First-principles data

Crystal  Symmetry  Theory  Volume-normalized absorption cross section of a small nanosphere in water (400–700 nm) [μm²/μm³]  Volume-normalized absorption cross section of a small nanosphere in water (700–1350 nm) [μm²/μm³]
CuGa₂Se₄  I4̄2m, No. 121  r²SCAN  3.7  15
LiIrB  Fddd  r²SCAN  11  4.5
CaZrSb  I4/mmm  r2SCAN+rVV10  16  10
Mg₆PdGa₂  P6̄2m, No. 189  r²SCAN  9.8  2.7
Y₂Ru₅InB₂  P4/mbm, No. 127  r²SCAN  15  5.8
TaNbGaC  P6̄m2, No. 187  r²SCAN  11  5.9
CaInBi₄  Cmcm, No. 63  r2SCAN+rVV10  16  2.2
Ca₄MgZnIn₂  R3̄m, No. 166  r²SCAN  22  8.6
La₂Ru₁₂P₇  P6̄, No. 174  r²SCAN  11  3.8
Ca₃Zn₂Sn₄  C2/m, No. 12  r²SCAN  9.5  3.2
Zr₃PdAl₃Si₂  P6̄2m, No. 189  r²SCAN  12  4.6
Mg₂Zr₃Pd₃  P6₃/mcm, No. 193  r²SCAN  18  4.7
Au₄Al₃Sn  Pmm2, No. 25  r²SCAN  12  2.9
CaPdAl  Pnma, No. 62  r²SCAN  25  5.2
Ca₂IrIn₃  P6₃/mmc, No. 194  r²SCAN  16  5.6
SrTiNi₂  P4/mmm, No. 123  r²SCAN  18  5.3
Sc₅Au₃  P6₃/mcm, No. 193  r²SCAN  20  6.1
Zr₂Sb  Pnma, No. 62  r²SCAN  15  5.5
Sr₂NiIr₂  Immm, No. 71  r²SCAN  15  5.6
Y2Cu3AgGe4  P-4m2  r²SCAN  15  6.2
Sc₂Pt₄Ga₃  C2/m, No. 12  r²SCAN  17  4.1
Mg₅In₂Al  I4/mmm, No. 139  r²SCAN  5.5  1.8
Ca₂PdCu₄As₃  P4̄m2, No. 115  r²SCAN  17  7.3
Mg₃Zn₇Al₂  R3̄m, No. 166  r²SCAN  6.7  1.8
Sc₃Ru₃BP₂  P6̄2m, No. 189  r²SCAN  12  2.3
HfSnSb  P4/nmm, No. 129  r²SCAN  9.3  6.3
Mg₂Pt₃Cu  Cmmm, No. 65  r²SCAN  19  5.2
Sc₃MgIn₄  I4/mmm, No. 139  r²SCAN  14  5.9
BaLaPd2  P21/m  r²SCAN  19  7.5
Zr₅Si  Cmmm, No. 65  r²SCAN  14  4.5
La2Ir4SbAs3  P-4m2  r²SCAN  14  5.8
Ni₄Ga₃  R3̄, No. 148  r²SCAN  24  6.9